[r2SCAN with independent particles and HSE06's gap] BaMgPF in P4/nmm, gap: HSE06, wavelength: 415, thickness: 500: polarization-dependent absorption edge shift = 0.24 eV, α(415 nm) = 0.57 per μm, photovoltaic efficiency limit for an absorber thickness of 500 nm = 3.3 %, ε∞ (IPA) = 5.40
[r2SCAN with independent particles and G0W0's gap] HfSnO4 in Cmmm, gap: G0W0, wavelength: 589, thickness: 500: polarization-dependent absorption edge shift = 0.50 eV, α(589 nm) = 0.00 per μm, photovoltaic efficiency limit for an absorber thickness of 500 nm = 0.0 %, ε∞ (IPA) = 3.74, Abbe number = 49.7
[r2SCAN with independent particles and HSE06's gap] In4AsP3 in Amm2, gap: HSE06, wavelength: 589, thickness: 500: polarization-dependent absorption edge shift = 0.03 eV, α(589 nm) = 6.39 per μm, photovoltaic efficiency limit for an absorber thickness of 500 nm = 29.5 %, ε∞ (IPA) = 9.71
[r2SCAN+rVV10 with independent particles and HSE06's gap] K2SnP2 in Ibam, gap: HSE06, wavelength: 589, thickness: 500: polarization-dependent absorption edge shift = 0.14 eV, α(589 nm) = 0.00 per μm, photovoltaic efficiency limit for an absorber thickness of 500 nm = 11.3 %, ε∞ (IPA) = 5.80
[r2SCAN with independent particles and HSE06's gap] Sc4Ti3O12 in P-1, gap: HSE06, wavelength: 589, thickness: 500: polarization-dependent absorption edge shift = 0.06 eV, α(589 nm) = 0.00 per μm, photovoltaic efficiency limit for an absorber thickness of 500 nm = 0.0 %, ε∞ (IPA) = 4.80, Abbe number = 27.1
[r2SCAN with independent particles and HSE06's gap] double perovskite calcium orthotellurate, gap: HSE06, wavelength: 589, thickness: 500: polarization-dependent absorption edge shift = 0.06 eV, α(589 nm) = 0.00 per μm, photovoltaic efficiency limit for an absorber thickness of 500 nm = 0.0 %, ε∞ (IPA) = 3.30, Abbe number = 50.7
[r2SCAN with independent particles and G0W0's gap] zircon-type scandium vanadate in I4_1/amd, gap: G0W0, wavelength: 589, thickness: 500: polarization-dependent absorption edge shift = 0.03 eV, α(589 nm) = 0.00 per μm, photovoltaic efficiency limit for an absorber thickness of 500 nm = 0.0 %, ε∞ (IPA) = 4.44, Abbe number = 29.9
[r2SCAN with independent particles and HSE06's gap] MgCdSe2 in P-4m2, gap: HSE06, wavelength: 589, thickness: 500: polarization-dependent absorption edge shift = 0.09 eV, α(589 nm) = 0.00 per μm, photovoltaic efficiency limit for an absorber thickness of 500 nm = 12.6 %, ε∞ (IPA) = 5.11